Computed values

compound  symmetry  case  theory  frequency below which heat is carried (50%) [cm-1]  frequency below which heat is carried (90%) [cm-1]
La2MnZnAs2O2  P-4m2  at 600 K  r2SCAN  62  325
SrHgO2  R-3m  at 600 K  r2SCAN  39  125
CuAlCr₄Te₈  F4̄3m  at 600 K  r2SCAN+rVV10  37  76
Li₂Nb₂SeS₃  P3m1  at 300 K  r2SCAN  121  165
LiAg₃Ru₂O₆  C2/m  at 300 K  r2SCAN  60  168
Li3AmSb2  P-3m1  at 300 K  r2SCAN  38  63
MnHfO₄  P2/c  at 600 K  r2SCAN+U  107  482
WMo₃Te₄S₄  P6̄m2  at 300 K  r2SCAN+rVV10  82  133
MgNiPdO₄  Imma  at 600 K  r2SCAN+U  68  175
BiIrSe  P2₁3  at 600 K  r2SCAN  50  84
RuAsP  P2/m  at 300 K  r2SCAN  102  230
Sr₃CaPtO₆  R3̄c  at 600 K  r2SCAN  73  164